First-principles data

compound & space group & case & functional & remark & defect formation enthalpy ΔH$_{f}$ [eV] \\
\hline
tetragonal intermetallic Mg$_{2}$RhAu$_{4}$ & I4/mmm, No. 139 & neutral vacant Rh site, supercell size: 28 atoms, reference: pure elements & DFT (r2SCAN) & - & 1.5 \\
Si5Ge3Sn2 & Cm & neutral Si-on-Sn antisite (next to 2 Ge and 2 Si), 30-atom cell, from the pure elements & SCAN & doubtful: it includes the strain energy of another functional's geometry & -0.2 \\
cubic intermetallic MgCo & Fd$\bar{3}$m, No. 227 & neutral vacant Co site (site 2 of 2), 24-atom cell, Mg-rich growth conditions & DFT (r2SCAN) & - & 0.8 \\
Sn7Ge7Si2 & P3m1 & neutral Ge vacancy (site 3 of 7), 48-atom cell, from the pure elements & MACE-MPA-0 (machine-learned potential) & - & 1.0 \\
CsH & P-6m2 & neutral Li interstitial, 36-atom cell, Cs-rich & DFT-PBEsol & doubtful & 0.9 \\
tetragonal MgScNO & P4/mmm, No. 123 & neutral vacant O site, supercell size: 32 atoms, reference: pure elements & SevenNet-0 (machine-learned potential) & - & 6.4 \\
rhombohedral Ba$_{2}$AuSi (barium gold silicide) & R3m, No. 160 & neutral vacant Ba site (site 2 of 2), supercell size: 28 atoms, reference: pure elements & DFT (r2SCAN) & - & 2.2 \\
monoclinic HfTiMo$_{2}$N$_{2}$ (hafnium titanium molybdenum nitride) & Pm, No. 6 & neutral Ti antisite on the Hf site, supercell size: 24 atoms, reference: pure elements & SevenNet-0 (machine-learned potential) & - & -0.2 \\
BaPbSn2O6 & Pmm2 & neutral Ba-on-Pb antisite, 40-atom cell, from the pure elements & DFT-PBEsol & - & -4.3 \\
orthorhombic intermetallic Fe$_{5}$Ga$_{3}$ & Cmmm, No. 65 & neutral interstitial H atom, 32-atom cell, Fe-rich growth conditions & PET-OMat-S (machine-learned potential) & - & 0.3 \\
SrTcO3 & Imma & neutral Sr vacancy, 30-atom cell, from the pure elements & SCAN & doubtful: it includes the strain energy of another functional's geometry & 4.6 \\
monoclinic TlZnCl$_{3}$ (thallium zinc chloride) & C2/m, No. 12 & neutral vacant Tl site, supercell size: 30 atoms, reference: pure elements & DFT (LDA) & doubtful: it includes the strain energy of another functional's geometry & 2.6 \\
triclinic intermetallic Ti$_{5}$Mo & P$\bar{1}$, No. 2 & neutral vacant Mo site, 36-atom cell, Mo-rich growth conditions & rev-vdW-DF2 & doubtful: it includes the strain energy of another functional's geometry & 2.4 \\
monoclinic Cd$_{6}$SSe$_{4}$Te & Cm, No. 8 & neutral vacant Cd site (site 5 of 6), supercell size: 36 atoms, reference: pure elements & SevenNet-0 (machine-learned potential) & - & 2.3 \\
SrYAgSe3 & P21/m & neutral Y vacancy, 24-atom cell, from the pure elements & DFT-PBEsol & - & 7.5 \\
orthorhombic ordered AuBr$_{0.5}$I$_{0.5}$ & Cmme, No. 67 & neutral I antisite on the Br site, supercell size: 32 atoms, reference: pure elements & HSE06+D3(BJ) & doubtful: it includes the strain energy of another functional's geometry & -0.1 \\
Hf2NbTi2C5 & R-3m & neutral Ti vacancy, 40-atom cell, from the pure elements & MACE-MPA-0 (machine-learned potential) & - & 7.4 \\
orthorhombic ZrTiGeSi$_{3}$ & C222$_{1}$, No. 20 & neutral Zr antisite on the Ge site, supercell size: 36 atoms, reference: pure elements & BLYP & doubtful: it includes the strain energy of another functional's geometry & 0.8 \\
trigonal Pb$_{2}$SnS$_{2}$Te & P3m1, No. 156 & neutral Sn antisite on the Pb site (site 2 of 4), supercell size: 36 atoms, reference: pure elements & PET-OMat-S (machine-learned potential) & - & 0.2 \\
orthorhombic intermetallic BaHg$_{2}$ & Imma, No. 74 & neutral vacant Ba site, 24-atom cell, Ba-rich growth conditions & BLYP & doubtful: it includes the strain energy of another functional's geometry & 3.2 \\
tetragonal intermetallic YSc$_{2}$Zn & P4/mmm, No. 123 & neutral vacant Zn site, supercell size: 32 atoms, reference: pure elements & DFT-PBEsol & - & 1.6 \\
orthorhombic intermetallic Mg$_{5}$Y$_{6}$Bi & Immm, No. 71 & neutral vacant Mg site (site 2 of 3), supercell size: 24 atoms, reference: pure elements & PET-OMat-S (machine-learned potential) & - & 1.5 \\
trigonal ordered W$_{0.5}$Mo$_{0.5}$Ru$_{3}$ & P$\bar{3}$m1, No. 164 & neutral Mo antisite on the W site, supercell size: 48 atoms, reference: pure elements & PET-OMAD-S (machine-learned potential) & - & 0.0 \\
Pt2Cu5Zn & Pbam & neutral Zn-on-Pt antisite, 32-atom cell, from the pure elements & DFT-PBEsol & - & 0.6 \\